Relaxed structures from a DFT study of Ge on P's site at the In core of the 30° Shockley partial in InP (F-43m)

They can include metastable forms and reference structures, such as a clean host or a free molecule. Learned potentials proposed many of the starting structures, and made any amorphous part.

The defect in the dipole's cell (GeIn288P287, net moment 1 μB), relaxed in r2SCAN:
576
Lattice="22.3452 -20.4671 0.9988 21.172 20.4671 -0.9253 0 0 16.707" pbc="T T T"
P 13.007 9.785 -0.405
P 27.511 9.777 -0.254
In 15.437 10.624 -0.274
In 29.906 10.645 -0.338
P 15.469 13.181 -0.25
P 17.896 6.385 -0.227
P 25.142 6.373 -0.191
In 20.314 7.228 -0.19
In 27.546 7.222 -0.247
P 20.284 9.783 -0.208
In 22.697 10.629 -0.202
P 22.697 13.185 -0.166
In 17.887 14.047 -0.178
In 25.102 14.036 -0.199
In 25.215 3.818 -0.125
P 17.958 16.605 -0.093
P 25.128 16.591 -0.118
In 20.381 17.471 -0.065
In 15.861 0.442 0.035
In 22.939 0.413 0.03
P 13.523 -0.479 0.139
In 27.99 -2.986 0.241
In 13.547 -3.034 0.293
P 30.528 -7.23 0.392
P 32.976 -3.741 0.369
In 11.175 -6.566 0.484
In 32.95 -6.323 0.48
P 11.225 -4.05 0.493
P 8.735 -7.281 0.62
In 6.344 -3.006 0.737
In 35.426 -2.921 0.822
P 6.394 -0.442 0.871
In 4.06 0.469 0.989
P 42.957 -0.438 1.09
In 40.556 0.422 1.14
P 4.409 3.004 1.242
P 35.617 -0.389 1.286
In 6.86 3.834 1.303
P 6.923 6.39 1.419
In 35.925 3.903 1.523
P 9.977 -0.637 1.63
P 35.966 6.452 1.562
In 9.36 7.207 1.616
P 11.893 2.921 1.717
P 33.522 3.13 1.699
In 31.142 7.296 1.717
P 31.128 9.84 1.736
In 11.796 10.674 1.663
In 14.303 3.825 1.844
P 14.245 6.381 1.764
P 28.76 6.39 1.837
P 16.656 9.781 1.824
In 26.31 10.627 1.842
In 28.821 3.83 1.907
P 21.525 6.376 1.906
In 16.671 7.225 1.852
In 23.936 7.223 1.898
P 23.903 9.779 1.884
In 19.074 10.635 1.878
P 19.091 13.193 1.913
P 26.303 13.183 1.875
In 21.504 14.046 1.931
P 31.261 -0.451 2
P 19.185 2.973 1.955
P 26.424 2.969 1.969
In 21.598 3.821 1.975
P 21.564 16.604 2.02
In 23.974 17.47 1.995
P 24.168 -0.443 2.12
In 12.245 0.411 2.142
In 19.35 0.425 2.138
In 26.565 0.415 2.093
In 21.934 -16.62 2.244
P 16.948 -0.427 2.186
P 19.529 -17.483 2.29
P 22.005 -14.061 2.332
In 24.42 -13.211 2.339
In 21.993 -6.393 2.34
P 21.926 -3.838 2.264
In 17.101 -2.98 2.299
In 24.339 -2.995 2.274
In 33.512 0.658 2.334
In 17.2 -13.189 2.395
P 24.444 -10.652 2.371
P 17.2 -10.634 2.425
In 19.609 -9.792 2.374
In 26.865 -9.808 2.416
P 19.581 -7.236 2.357
P 26.855 -7.249 2.385
In 14.751 -6.402 2.447
P 14.707 -3.846 2.408
P 29.231 -3.84 2.359
In 31.652 -2.954 2.394
In 29.278 -6.398 2.46
In 9.96 -3.102 2.476
P 31.728 -10.685 2.561
In 12.374 -9.816 2.566
P 12.355 -7.266 2.609
P 34.164 -7.218 2.597
In 7.531 -6.436 2.717
In 36.6 -6.398 2.819
P 7.558 -3.885 2.774
In 7.827 0.431 2.8
P 36.659 -3.839 2.901
In 39.105 -3.006 3.006
P 2.974 -0.438 3.095
In 0.583 0.436 3.149
P 39.374 -0.457 3.223
In 36.984 0.375 3.337
P 8.137 2.93 3.374
P 37.099 2.962 3.568
In 10.593 3.726 3.743
P 10.585 6.31 3.727
In 34.771 7.278 3.666
In 32.382 3.986 3.819
P 32.345 6.515 3.804
In 13.002 7.214 3.833
P 13.006 9.787 3.771
In 29.923 10.659 3.838
In 27.555 7.237 3.928
P 27.523 9.793 3.923
In 15.432 10.636 3.898
P 15.456 13.198 3.92
P 15.527 2.969 3.969
P 30.038 2.967 3.978
In 17.954 3.814 4.028
P 17.89 6.37 3.951
P 25.151 6.379 3.985
In 20.307 7.223 3.987
P 20.286 9.781 3.967
In 22.699 10.634 3.974
P 22.714 13.193 4.009
In 17.88 14.044 4.004
In 25.122 14.052 3.976
In 30.127 0.388 4.133
P 22.817 2.97 4.071
In 25.22 3.822 4.05
P 17.944 16.601 4.102
P 25.189 16.614 4.056
In 20.364 17.465 4.118
P 27.736 -0.453 4.212
P 20.585 -0.437 4.213
In 15.66 0.425 4.236
In 22.98 0.419 4.203
P 23.132 -17.473 4.329
In 25.551 -16.611 4.336
In 20.719 -2.989 4.348
In 18.319 -16.627 4.387
P 25.629 -14.054 4.431
In 20.796 -13.208 4.426
P 23.207 -7.243 4.435
In 18.377 -6.393 4.449
P 18.317 -3.839 4.38
P 25.563 -3.847 4.38
In 27.984 -2.997 4.423
P 13.221 -0.435 4.368
P 18.389 -14.063 4.469
In 28.054 -13.209 4.499
P 20.812 -10.647 4.461
P 28.091 -10.646 4.516
In 16.001 -9.796 4.525
In 23.226 -9.8 4.455
P 15.974 -7.244 4.518
In 25.627 -6.403 4.462
P 32.99 -3.729 4.542
In 13.474 -2.986 4.474
P 13.599 -10.647 4.623
In 30.52 -9.797 4.629
P 30.534 -7.223 4.567
In 11.111 -6.357 4.67
In 32.954 -6.314 4.657
P 11.056 -3.765 4.687
P 8.73 -7.255 4.798
In 6.432 -2.998 4.904
In 35.462 -2.973 5.003
P 6.742 -0.439 4.992
In 4.298 0.429 5.128
In 33.599 0.653 5.137
P 42.887 -0.443 5.282
In 40.497 0.428 5.355
P 4.448 2.983 5.406
P 35.845 -0.475 5.463
In 6.885 3.818 5.459
P 6.934 6.38 5.582
In 35.959 3.903 5.672
P 35.978 6.451 5.739
In 9.365 7.206 5.784
In 11.796 10.674 5.838
P 11.841 2.886 5.923
P 33.574 3.102 5.876
P 14.231 6.357 5.943
In 31.142 7.291 5.913
P 31.127 9.837 5.918
In 14.273 3.794 6.032
In 28.823 3.828 6.047
P 28.759 6.388 6.01
In 16.659 7.212 6.024
P 16.651 9.77 5.99
In 26.307 10.623 6.018
P 19.19 2.974 6.129
P 26.425 2.969 6.143
In 21.601 3.822 6.148
P 21.525 6.377 6.081
In 23.936 7.223 6.07
P 23.9 9.778 6.06
In 19.07 10.627 6.053
P 19.094 13.185 6.085
P 26.296 13.177 6.058
In 21.507 14.044 6.102
P 31.482 -0.382 6.208
P 21.573 16.602 6.186
In 23.982 17.477 6.153
P 16.967 -0.437 6.282
P 24.164 -0.443 6.314
In 19.361 0.425 6.271
In 26.56 0.415 6.295
In 21.925 -16.614 6.422
P 21.926 -3.837 6.45
P 19.516 -17.479 6.466
P 22.001 -14.056 6.509
In 24.415 -13.199 6.516
P 24.446 -10.641 6.546
P 19.581 -7.234 6.542
In 21.993 -6.393 6.52
P 14.708 -3.855 6.534
P 29.261 -3.817 6.532
In 17.1 -2.988 6.455
In 24.339 -2.994 6.454
In 17.209 -13.185 6.571
P 17.203 -10.631 6.609
In 19.611 -9.79 6.555
In 26.869 -9.797 6.595
P 26.866 -7.236 6.561
In 14.756 -6.41 6.604
In 29.291 -6.38 6.636
In 31.686 -2.912 6.573
In 12.102 0.403 6.563
P 31.729 -10.686 6.735
In 12.371 -9.818 6.702
P 12.356 -7.271 6.697
P 34.161 -7.219 6.775
In 7.523 -6.448 6.906
In 9.924 -3.1 6.916
In 36.598 -6.406 7.009
P 7.525 -3.902 6.996
P 36.65 -3.849 7.109
In 39.088 -2.991 7.197
P 3.016 -0.428 7.181
In 7.681 0.447 7.228
In 0.623 0.437 7.263
P 39.317 -0.437 7.446
In 36.926 0.466 7.566
P 8.091 2.965 7.577
P 9.932 -0.628 7.741
P 37.107 3.018 7.754
In 34.762 7.292 7.836
In 10.56 3.743 7.94
P 10.575 6.32 7.905
P 13.006 9.783 7.944
In 32.381 3.89 7.974
P 32.359 6.448 7.974
In 12.997 7.213 8.009
In 29.905 10.645 8.013
P 15.555 2.975 8.142
P 17.895 6.386 8.126
In 27.545 7.222 8.102
P 20.282 9.783 8.146
P 27.51 9.777 8.098
In 15.437 10.619 8.071
P 15.471 13.175 8.089
P 22.81 2.967 8.248
P 30.012 2.998 8.15
In 17.968 3.836 8.199
In 25.215 3.82 8.223
P 25.14 6.375 8.162
In 20.312 7.229 8.163
In 22.695 10.63 8.152
P 22.696 13.186 8.189
In 17.889 14.043 8.175
In 25.101 14.037 8.155
P 25.127 16.592 8.237
In 30.221 0.452 8.259
P 17.961 16.6 8.269
In 20.385 17.468 8.291
P 20.535 -0.433 8.395
P 27.818 -0.434 8.37
In 15.858 0.442 8.388
In 22.939 0.414 8.38
P 23.144 -17.473 8.493
In 25.564 -16.613 8.494
In 20.702 -2.984 8.524
P 13.521 -0.48 8.492
In 18.34 -16.614 8.575
P 18.395 -14.053 8.649
P 25.634 -14.056 8.596
In 20.802 -13.202 8.607
P 20.819 -10.643 8.638
In 23.232 -9.796 8.634
P 23.216 -7.239 8.611
In 18.362 -6.388 8.627
In 25.634 -6.394 8.637
P 18.294 -3.831 8.559
P 25.578 -3.837 8.554
In 13.547 -3.034 8.646
In 27.999 -2.984 8.59
In 28.061 -13.222 8.665
P 28.092 -10.657 8.69
In 15.985 -9.79 8.702
P 15.954 -7.234 8.698
P 30.529 -7.23 8.745
P 32.975 -3.744 8.725
P 13.572 -10.62 8.798
In 30.518 -9.804 8.804
In 11.174 -6.565 8.838
In 32.95 -6.327 8.838
P 11.224 -4.05 8.847
P 8.734 -7.28 8.973
In 6.343 -3.005 9.091
In 35.425 -2.947 9.19
P 6.394 -0.442 9.225
In 4.059 0.469 9.344
P 42.986 -0.442 9.437
In 40.596 0.427 9.496
P 35.664 -0.409 9.595
P 4.407 3.003 9.596
In 6.858 3.831 9.656
P 6.92 6.387 9.773
In 35.957 3.915 9.869
P 35.971 6.461 9.907
P 9.976 -0.637 9.984
In 9.359 7.201 9.969
In 11.794 10.661 10.015
P 11.892 2.921 10.07
P 33.552 3.131 10.084
P 14.244 6.381 10.116
In 31.143 7.294 10.056
P 31.128 9.838 10.084
In 14.302 3.825 10.197
In 28.815 3.835 10.245
P 28.759 6.393 10.185
In 16.669 7.226 10.205
In 23.934 7.224 10.25
P 16.653 9.782 10.175
P 23.901 9.78 10.237
In 19.071 10.635 10.233
In 26.308 10.628 10.194
P 26.302 13.184 10.228
P 19.183 2.975 10.308
P 26.422 2.97 10.316
In 21.595 3.823 10.325
P 21.523 6.377 10.259
P 19.088 13.192 10.27
In 21.502 14.046 10.287
P 31.323 -0.453 10.41
In 26.571 0.416 10.429
P 21.561 16.604 10.378
In 23.972 17.469 10.351
P 16.946 -0.427 10.538
P 24.173 -0.442 10.465
In 12.244 0.41 10.496
In 19.346 0.426 10.488
P 19.541 -17.478 10.642
In 21.944 -16.616 10.596
P 21.928 -3.836 10.616
In 24.342 -2.993 10.625
P 22.009 -14.057 10.685
In 17.207 -13.183 10.748
In 24.423 -13.209 10.691
P 24.445 -10.65 10.724
In 19.612 -9.789 10.727
P 19.583 -7.234 10.71
P 26.854 -7.248 10.738
In 21.995 -6.391 10.692
P 29.231 -3.84 10.711
In 17.101 -2.98 10.652
In 33.59 0.653 10.652
P 17.203 -10.63 10.777
In 26.865 -9.808 10.769
In 14.751 -6.402 10.8
In 29.277 -6.401 10.813
P 14.707 -3.846 10.761
In 9.96 -3.102 10.83
In 31.659 -2.982 10.766
P 31.725 -10.693 10.914
In 12.373 -9.815 10.92
P 12.355 -7.265 10.962
P 34.16 -7.235 10.951
In 7.529 -6.434 11.07
P 7.557 -3.883 11.128
In 36.601 -6.425 11.164
In 7.825 0.43 11.155
P 36.655 -3.88 11.25
In 39.089 -3.006 11.361
P 2.975 -0.438 11.452
In 0.584 0.434 11.511
P 39.407 -0.459 11.553
In 37.032 0.404 11.66
P 8.135 2.929 11.729
P 37.131 2.992 11.905
In 34.777 7.275 12.019
In 10.592 3.724 12.098
P 10.584 6.306 12.081
P 32.342 6.529 12.15
P 13.005 9.781 12.125
In 32.353 4.005 12.162
In 13.001 7.21 12.187
In 29.922 10.661 12.186
P 15.526 2.97 12.323
P 30.017 2.983 12.328
P 17.888 6.372 12.305
P 25.149 6.38 12.336
In 20.306 7.223 12.342
In 27.552 7.24 12.276
P 20.284 9.781 12.322
P 27.522 9.795 12.274
In 15.431 10.632 12.254
In 22.698 10.634 12.329
P 15.453 13.192 12.277
In 25.121 14.052 12.331
P 22.813 2.97 12.421
In 17.954 3.816 12.382
In 25.214 3.824 12.397
P 22.712 13.193 12.364
In 17.873 14.047 12.359
P 25.188 16.614 12.411
In 22.974 0.419 12.546
In 30.093 0.413 12.478
P 17.933 16.605 12.458
In 20.354 17.467 12.473
P 27.72 -0.456 12.555
P 20.581 -0.438 12.562
In 15.66 0.425 12.59
P 23.13 -17.474 12.686
In 18.342 -16.605 12.741
In 25.549 -16.615 12.692
P 18.317 -3.839 12.733
P 25.562 -3.846 12.733
In 20.719 -2.989 12.7
P 13.221 -0.435 12.721
P 25.625 -14.059 12.785
P 18.399 -14.045 12.824
In 20.806 -13.198 12.781
P 20.815 -10.64 12.814
In 23.23 -9.797 12.809
P 23.207 -7.24 12.789
In 18.377 -6.393 12.802
In 25.627 -6.402 12.816
In 13.474 -2.986 12.828
In 27.983 -3 12.777
In 28.049 -13.217 12.853
P 28.082 -10.657 12.87
In 16.001 -9.796 12.878
P 15.974 -7.244 12.871
P 30.513 -7.248 12.922
P 32.954 -3.794 12.899
P 13.6 -10.649 12.975
In 30.509 -9.815 12.983
In 11.112 -6.357 13.024
In 32.933 -6.361 13.014
P 11.056 -3.766 13.04
P 8.73 -7.254 13.149
In 6.431 -2.999 13.259
In 35.411 -3.011 13.328
P 6.739 -0.44 13.348
In 4.293 0.427 13.486
P 42.876 -0.44 13.639
Ge 35.795 -0.487 13.748
In 40.479 0.425 13.715
In 33.521 0.684 13.711
P 4.446 2.981 13.762
In 6.883 3.815 13.814
P 6.932 6.377 13.936
In 35.965 3.887 14.02
P 35.975 6.442 14.092
In 9.364 7.202 14.139
P 33.54 3.161 14.227
In 11.794 10.666 14.195
P 11.842 2.886 14.278
P 14.23 6.358 14.299
In 31.136 7.304 14.261
P 16.649 9.773 14.349
P 31.125 9.846 14.267
In 14.274 3.794 14.386
In 28.802 3.841 14.402
P 21.526 6.376 14.434
P 28.753 6.398 14.361
In 16.658 7.214 14.38
In 23.937 7.221 14.425
P 23.901 9.777 14.413
In 19.069 10.629 14.407
In 26.308 10.622 14.371
P 19.091 13.187 14.439
P 26.296 13.176 14.411
P 19.191 2.974 14.482
P 26.411 2.97 14.492
In 21.602 3.821 14.501
In 21.504 14.046 14.456
P 21.569 16.604 14.539
In 23.979 17.478 14.507
P 16.968 -0.436 14.635
P 31.381 -0.397 14.563
In 19.363 0.424 14.624
In 26.532 0.416 14.634
P 24.144 -0.447 14.659
P 19.513 -17.479 14.824
In 21.921 -16.617 14.78
P 21.923 -3.84 14.803
In 17.101 -2.988 14.808
In 24.335 -2.997 14.808
P 22.001 -14.057 14.864
In 17.205 -13.186 14.925
In 24.414 -13.201 14.871
P 24.444 -10.643 14.901
In 19.61 -9.791 14.909
P 19.579 -7.235 14.895
P 26.86 -7.24 14.917
In 21.992 -6.394 14.874
P 14.708 -3.855 14.887
P 29.251 -3.822 14.89
In 31.68 -2.93 14.925
In 12.104 0.403 14.917
P 17.201 -10.631 14.963
In 26.866 -9.801 14.95
In 14.756 -6.41 14.958
In 29.285 -6.386 14.992
P 31.727 -10.693 15.089
In 12.373 -9.82 15.056
P 12.357 -7.272 15.051
P 34.161 -7.231 15.131
In 7.524 -6.45 15.259
P 7.526 -3.903 15.35
In 9.925 -3.101 15.269
In 36.598 -6.41 15.371
P 36.636 -3.862 15.455
In 39.063 -2.985 15.548
P 3.005 -0.427 15.538
In 0.608 0.435 15.623
In 7.681 0.447 15.582
P 39.271 -0.427 15.798
In 36.857 0.49 15.928
P 8.091 2.965 15.931
P 9.933 -0.628 16.094
P 37.098 3.035 16.125
In 34.763 7.286 16.192
In 10.561 3.744 16.294
In 32.347 3.929 16.336
P 10.575 6.321 16.26
P 32.348 6.478 16.327
In 12.997 7.214 16.365
P 15.557 2.975 16.496
P 29.988 3.007 16.498
In 30.138 0.46 16.61
P 22.81 2.966 16.603
In 17.97 3.835 16.553
P 20.534 -0.434 16.749
P 27.758 -0.441 16.716
In 25.56 -16.615 16.849
P 23.14 -17.475 16.85
In 18.331 -16.61 16.93
P 18.293 -3.832 16.913
P 25.57 -3.841 16.909
In 20.701 -2.985 16.878
P 18.393 -14.05 17.004
P 25.632 -14.057 16.951
In 20.8 -13.202 16.96
In 28.06 -13.223 17.019
P 28.091 -10.657 17.044
P 20.817 -10.644 16.992
In 23.231 -9.798 16.988
P 23.212 -7.241 16.966
In 18.362 -6.388 16.981
In 25.63 -6.398 16.993
In 15.984 -9.791 17.057
P 15.953 -7.234 17.053
P 13.573 -10.624 17.152
In 30.518 -9.804 17.157
